Computed values

Formula, Space group, System, Functional, Remark, Result
TiWAl2, Cmmm, -, WC, -, density of electronic states g(E) within roughly 0.2 eV on either side of the Fermi level 0.542 states/eV per atom; Fermi velocity averaged over the Fermi surface 4.202 10⁵ m/s
cubic CoO4Rh2, "Fd-3m, cubic", +2% biaxial strain in the (001) plane, DFT-PBEsol, doubtful: the gap is so narrow that the bands may be inverted, effective mass of electrons 0.36 m_e
orthorhombic Ge2Na2Se5, "Cmcm, orthorhombic", -, hybrid DFT (HSE06), -, calculated VBM–CBM gap 2.7 eV
trigonal ordered Ta0.5Nb0.5P, "P3m1, trigonal", -, DFT-PBE, -, volume 20 Å3/atom
alpha-cristobalite-like CO2, -, -, DFT-PBEsol, -, minimum optical phonon frequency ω_min at the Γ point (imaginary modes negative) 157.9 cm⁻¹
tetragonal HfO9Sn2Sr3, "P4/mmm, tetragonal", -, DFT-PBE, -, mh* (harmonic average over directions) 1.764 m_e
Zn2GaAl3O8, Cm, -, MACE-MPA-0 (machine-learned potential), -, B0 181 GPa
rhombohedral C4Hf3Ta, "R-3m, rhombohedral", -, PET-OMat-S (machine-learned potential), -, minimum optical phonon frequency ω_min at the Γ point (imaginary modes negative) 90.27 cm⁻¹
rhombohedral ordered In1.5Ga0.5S3, "R3, rhombohedral", -3% biaxial strain in the (0001) plane, DFT (r2SCAN), -, mh* (harmonic average over directions) 0.604 m_e; strain energy 20.81 meV/atom; average of the two in-plane principal stresses (tension taken as positive) -5.447 GPa
CuPt-type In0.5Al0.5P, -, -, DFT-PBEsol, -, minimum optical phonon frequency ω_min at the Γ point (imaginary modes negative) 75.21 cm⁻¹
orthorhombic Fe3Ni5Pt4, "Pmmm, orthorhombic", +2.4% uniaxial strain along [001], DFT-PBEsol, -, cell length a 3.597 Å; lattice parameter b 3.666 Å; lattice constant c 11.31 Å; volumetric mass density 13.81 g/cm3; avg. NN distance rNN 2.566 Å; minimum first-shell coordination distance d_min of Pt 2.564 Å
monoclinic ordered Ga0.5In1.5O3, "Cm, monoclinic", -, DFT-PBE, -, volume 13 Å3/atom
monoclinic CuNbO2S, "Cc, monoclinic", -, DFT-PBE, -, calculated VBM–CBM gap 0.3 eV
delta-CW, -, -, DFT (LDA), -, "density of electronic states g(E) within roughly 0.2 eV on either side of the Fermi level 0.152 states/eV per atom; Fermi velocity averaged over the Fermi surface 5.218 10⁵ m/s; directionally averaged bare plasma frequency 3.279 eV; intraband plasma energy for polarisation parallel to the basal plane 3.306 eV; c-axis Drude plasma frequency 3.223 eV; product of resistivity and electron mean free path, averaged over directions 24.98 10⁻¹⁶ Ω m²"
cubic NSn, "Fm-3m, cubic", -, DFT (r2SCAN), -, volume 14 Å3/atom
trigonal CCr2Mo2N3, "P-3m1, trigonal", -, DFT (r2SCAN), doubtful: it includes the strain energy of another functional's geometry, energy relative to the P3m1 ordering 0.160 meV/atom